Within HSE06 on r2SCAN geometries, an O atom (bonded to 2 Ga and 1 Zn; to 1 In, 2 Ga and 2 Zn without the defect; 2.70 Å from the defect) at an O vacancy (charge +2; the missing O was bonded to 2 In and 1 Ga; nearest metals Ga at 2.4 Å, In at 2.5 Å, In at 2.5 Å, Ga at 3.0 Å and Zn at 3.1 Å) in amorphous InGaZnO4 (remark: such values missed their lab check; a learned potential made the glass) is found to have an oxygen-17 quadrupolar coupling C_Q of -3.42 MHz.